Crystal  Symmetry  System  Method  Remark  Result
H-terminated Si(001)-(2×1) with nonrebonded SB steps  -  reaction SiH3(g) + H* → SiH4(g) (abstraction by a radical) at a surface Si atom at a step's edge, 4.73 nm² cell  HSE06-D3(BJ)//r2SCAN+rVV10  r2SCAN+rVV10 missed its lab check on barriers; a barrierless path may exist  ETS relative to separated reactants -0.30 eV; Eb,rev referenced to the adsorbed products 0.59 eV
non-crystalline In2O3  -  mean spectrum of 8 random O atoms, defect-free, quenched sample 3, 1 eV broadening, energy scale calibrated to ZnO's measured peak  r2SCAN with a full core hole  such values missed their lab check; a learned potential made the glass  leading-edge position of the O K-edge XAS at σ_abs = 0.25 Mb 531.40 eV; O K-edge XAS intensity-weighted average energy (IWAE, 528–548 eV) 538.30 eV; O K-edge XAS peak position (1st of 2 peaks) 533.3 eV; O K-edge absorption peak energy (2nd of 2 peaks) 537.9 eV
formation of cyclo[CCCH2CH2CCHCH2CH]* and H* from cyclo[CCCH2CH2CHCHCH2CH]* on the Ru(0001) facet  -  -  rev-vdW-DF2  this method missed its lab check  activation energy from the adsorbed reactant 0.31 eV
AlClI adsorbed on Al/Ni-terminated NiAl(110)  -  -  rev-vdW-DF2  some starts fell apart, so it may be short-lived  net atoms-in-molecules (AIM) charge of the adsorbate 0.32 e; ΔΦ upon adsorption (1 adsorbate per 0.94 nm²) 0.33 eV; highest harmonic vibrational frequency of the adsorbate 494 cm⁻¹
clean (111) surface of rhodium  -  C atom (in C6H14NSi; bonded to 3 H and C; one of 4 alike) of reacted SiH3(NiPr2) (split into C6H14NSi (on Rh) and 3 × H (on Rh)), coverage 1.01 per nm²  r2SCAN ΔSCF on r2SCAN+rVV10 geometries  its lab check passed, but had no case like this; other products may be lower; the hole is probably overscreened in this small cell; a charge-transfer final state, so the main line may lie higher  binding energy Eb of the carbon 1s level with respect to the Fermi energy after calibration to one experimental line 284.60 eV
organosilicate glass (SiCOH) with CH3/Si = 2/3 (Si27C18O45H54 model)  -  one CH4 molecule, at one cell's lowest site, centred 2.58 Å from the nearest atom of the undisturbed glass, closest contact H to H 2.34 Å, at rest  r2SCAN+rVV10  the glass is a bond-switching model  highest harmonic vibrational wavenumber of the guest in the rigid glass 3150 cm⁻¹; 2nd highest harmonic normal-mode frequency of the gas species with the glass network fixed 3140 cm⁻¹; 3rd highest harmonic frequency from the guest-only partial Hessian 3130 cm⁻¹; harmonic vibrational frequency of the guest's 4th highest mode with the glass atoms frozen 3010 cm⁻¹; harmonic vibrational frequency of the guest's 5th highest mode with the glass atoms frozen 1550 cm⁻¹; harmonic vibrational frequency of the guest's 6th highest mode with the glass atoms frozen 1540 cm⁻¹
filled skutterudite LaFe4P12  -  r2SCAN structure  LAK  -  G/A (ballistic) across (001) 0.194 ×10¹⁵ S/m²; G/A (ballistic) across (110) 0.205 ×10¹⁵ S/m²; G/A (ballistic) across (111) 0.214 ×10¹⁵ S/m²
0.5 ML O(3-fold hollow)/Mo(110)-(2×1)  -  O atom (bonded to Mo, and to 2 Mo of the surface) of intact adsorbed MoO2Cl2, coverage 0.89 per nm²  RPBE ΔSCF on r2SCAN+rVV10 geometries  its lab check passed, but had no case like this; partly dissociated, with a bond stretched by over 18%  binding energy Eb of the oxygen 1s level with respect to the Fermi energy after calibration to one experimental line 530.69 eV
gas-phase dissociative ionization e⁻ + IrMeCl2 → IrCl2 + CH3⁺ + 2 e⁻  -  -  r2SCAN-D4//ωB97X-D3(BJ)  not checked against measurements  Eth (thermochemical, 0 K) 12.51 eV
amorphous SiO2 surface with Si-CH3 species at an areal density of 4.1 nm⁻²  -  N atom (in a molecule with no bond to the surface; bonded to 2 C and Zr; one of 4 alike) of intact adsorbed Zr(NEtMe)4, coverage 0.69 per nm²  r2SCAN ΔSCF on r2SCAN+rVV10 geometries  not checked against measurements; one small patch, and a learned potential made the glass  N 1s core-electron binding energy shift ΔCEBE relative to N with 2 C and Zr as bonded neighbours in Zr(NEtMe)4 vapour -0.86 eV; initial-state part of the N 1s shift (relative to N bonded to 2 C and Zr in gaseous Zr(NEtMe)4) -0.18 eV; final-state (screening) part of the N 1s shift (relative to N bonded to 2 C and Zr in gaseous Zr(NEtMe)4) -0.68 eV
the gas-phase reaction Hacac → CH3C(O)CHCCH2 + H2O  -  Hacac: acetylacetone (enol)  PBE0-D3(BJ)  not checked against measurements  ΔrH(298 K) 187.4 kJ/mol; ΔrS(298 K, 1 bar) 159 J/(mol K)
dissociation of adsorbed N2H4 into adsorbed NH2NH and H on Mo/N-terminated β-Mo2N(001)  -  -  rev-vdW-DF2  this method missed its lab check  activation energy from the adsorbed reactant 0.57 eV; transition-state energy relative to the gas-phase reactant -1.24 eV
gas-phase dissociative ionization e⁻ + EtCp → C7H8⁺ (SMILES CCC1=CC=C[C]1) + H + 2 e⁻  -  parent molecule: ethylcyclopentadienyl radical  r2SCAN-D4//ωB97X-D3(BJ)  not checked against measurements; a ground state's spin is unsure  Eth (thermochemical, 0 K) 12.57 eV
gas-phase electron-impact dissociative ionization Sr(OH) + e⁻ → OH⁺ + Sr + 2e⁻  -  -  ωB97M-V//ωB97X-D3(BJ)  not checked against measurements  Eth (thermochemical, 0 K) 16.91 eV
hydrogen interstitial defect in amorphous In-Ga-Zn oxide of metal composition In:Ga:Zn = 2:1:3  -  162-atom sample no. 2  r2SCAN meta-GGA  a learned potential made the glass; not checked against measurements; the RPA puts such levels lower in energy  E_CBM − ε(+1/-1) for the lowest-energy site at each q (hydride only at q = -1) -1.10 eV; trap depth below EC of the (+1/-1) level, with the energetically preferred site taken for each charge -0.82 eV
amorphous InGaZnO4 of low density (4.75 g/cm³)  -  In atom (bonded to 6 O; 3.09 Å from the defect) at interstitial H (charge +1; as a hydroxyl; nearest metals Zn at 2.3 Å, Zn at 2.4 Å, In at 2.6 Å, Zn at 2.7 Å and Ga at 2.9 Å)  r2SCAN meta-GGA  not checked against measurements; a learned potential made the glass; without the cell's charged background, about 0.2 eV higher per unit of positive charge; with the core hole its sign may differ  In 1s XPS binding energy shift (initial-state approximation) referenced to the mean of all In sites in the defect-free film 0.29 eV; In 1s BE shift (initial state only, same atom, defective minus pristine) 0.08 eV
the aqueous cleavage of the Si-N bond of Si(NH2)F2-NH2 (a cluster model of silicon nitride) by water (helped by H3PO4)  -  3 further explicit waters, etchant at 1 mol/L, associative path  B3LYP-D4/C-PCM  this method missed its lab check; ωB97M-V's Si-N barriers are far below those from measured etch rates  free energy difference at 25 °C between the two points that fix the ωB97M-V barrier (upper minus lower) 66.0 kJ/mol
one W atom on a free-standing 1H-MoSe2 monolayer with an Se tetravacancy, two adjacent sites vacant in both the top and bottom faces  -  -  RPBE on r2SCAN+rVV10 geometries  the same calculation in r2SCAN+rVV10 missed its lab check; a lower state that displaces an atom of the sheet isn't counted  E_ads at the most favorable site, referenced to the isolated atom, positive for binding 5.87 eV; lowest-energy-site energy with respect to an adatom on the pristine monolayer -4.89 eV
wurtzite AlN with La on 16.7% of the cation sites, with the dopants filling whole columns along c  -  stress-free, Al40La8N48 cell  r2SCAN+rVV10  the same calculation in HSE06 missed its lab check  calculated energy band gap (counting any defect levels) 3.0 eV
(001)-oriented polar orthorhombic Hf0.5Zr0.5O2 (space group Pca2_1) between short-circuited (110)-oriented tungsten electrodes  -  8 cation planes thick, ordered alloy, bcc W strained to fit the film, abrupt single-domain model, polarization counted from cubic fluorite, with 1/2 H added for each outermost cation at its top interface, polarized toward the top interface  TASK on r2SCAN+rVV10 geometries  not checked against measurements  n-type Schottky barrier shift at the top interface with respect to the stoichiometric case -0.16 eV
hexagonal intermetallic WRh3  P63/mmc  r2SCAN structure  LAK + Boltzmann transport with a constant mean free path  the same calculation in r2SCAN missed its lab check  apparent charge-carrier density from the modulus of the mean Hall constant at 295 K 4.40 ×10²² cm⁻³; μH/λ at 295 K (mean free path λ in nm) 1.34 cm² V⁻¹ s⁻¹
monoclinic barium rhodium silicide BaRh2Si2  P21/c  r2SCAN structure, axes b < c < a  r2SCAN + SOC + Boltzmann transport with a constant relaxation time  the same calculation in r2SCAN missed its lab check on Hall coefficients for a constant mean free path; the mean Hall coefficient's sign depends on the scattering that is assumed; so anisotropic that a polycrystal's value can lie far from the mean  orientationally averaged weak-field ordinary Hall coefficient at 295 K -1.36 ×10⁻¹⁰ m³/C
cleavage of the Si-H bond in Si(OH)2F-H by aqueous F⁻  -  3 further explicit waters, etchant at 1 mol/L, associative path  ωB97M-V/C-PCM//B3LYP-D4  this method missed its lab check  Gibbs free energy of the product complex relative to the separated reactants at 25 °C -97.6 kJ/mol
the gas-phase dissociation i-C3F7CN⁺ (much stretched) → i-C3F7 + CN⁺  -  parent molecule: heptafluoroisobutyronitrile  ωB97M-V//ωB97X-D3(BJ)  not checked against measurements; DFT may falsely share the charge between the ion's pieces  energy of dissociation at 0 K 6.41 eV
aqueous-phase [In(C3H7NO2)(OH)(H2O)4]2+  -  octahedral, singlet, ligand bound by 1 carboxyl O, protonated at amine N; ligand, in any protonation state: β-alaninate  ωB97M-V/SMD//B3LYP-D4 with no outer waters  -  IAO charge on In 1.64 e; intrinsic atomic orbital charge on the β-alaninate ligand 0.27 e; average IAO charge per water ligand 0.16 e; sum of IAO atomic charges over the OH ligand -0.55 e; most positive H atomic charge (IAO) 0.443 e
pair of neutral Br and Lu atoms in vacuum  -  lowest electronic state found, head-on collision, by centre-of-mass energy  scalar-relativistic Hartree-Fock  not checked against measurements  distance of closest approach r0 at E = 1 eV 1.945 angstrom; distance of closest approach r0 at E = 3 eV 1.873 angstrom; distance of closest approach r0 at E = 10 eV 1.707 angstrom; distance of closest approach r0 at E = 30 eV 1.474 angstrom; distance of closest approach r0 at E = 100 eV 1.169 angstrom; distance of closest approach r0 at E = 300 eV 0.913 angstrom
polar orthorhombic (Pca21) ZrO2 with Mg on 3.12% of the cation sites and compensating vacancies on 1.56% of the O sites  -  (001) film at +1% biaxial strain, one quasi-random Zr31MgO63 cell, single domain, axis 1 the long one and 3 along the polarization as counted from fluorite  DFT (PBEsol)  not checked against measurements  stiffness matrix element C44 74 GPa; stiffness matrix element C55 68 GPa; stiffness matrix element C66 100 GPa
CH3CCC(CH3)O on the Al-terminated (100) surface of RuAl  -  -  optB88-vdW//rev-vdW-DF2  the same calculation in rev-vdW-DF2 missed its lab check on binding energies  harmonic Gibbs free energy of adsorption at 10 Pa and 200 °C -1.58 eV; harmonic Gibbs free energy of adsorption at 10 Pa and 300 °C -1.28 eV; harmonic Gibbs free energy of adsorption at 10 Pa and 400 °C -0.98 eV
sapphire (Al2O3)  -  point defect P_O, charge -1, C2 symmetry, atom: the defect's P, with 4 Al as neighbours  RPBE at r2SCAN's lattice  -  largest wavenumber from the one-atom partial Hessian (rest of the lattice frozen) 642 cm⁻¹
the gas-phase ligand exchange Al(CH3CH(CH3)O)(CH3)2 + Si2H6 → AlH(CH3CH(CH3)O)(CH3) + CH3SiH2SiH3  -  -  PBE0-D3(BJ)//ωB97X-D3(BJ)  not checked against measurements  ΔrH(298 K) 4.6 kJ/mol
pre-reaction complex of the gas-phase ligand exchange IrCl3 + Si2H6 → IrHCl2 + SiH3SiH2Cl  -  triplet  r2SCAN-D4//ωB97X-D3(BJ)  not checked against measurements; strong spin-orbit coupling is left out  relative enthalpy ΔH at 298 K (isolated reactants taken as zero) -141.6 kJ/mol
wurtzite AlN with Li on 2.08% of the cation sites and Ti on 4.17% of the cation sites  -  stress-free, one quasi-random Al45Ti2LiN48 cell, single domain  r2SCAN+rVV10  -  clamped-ion piezoelectric stress constant e33 -0.46 C m⁻²; internal-relaxation part of the piezoelectric stress coefficient e33 2.09 C m⁻²; clamped-ion elastic constant C33 456 GPa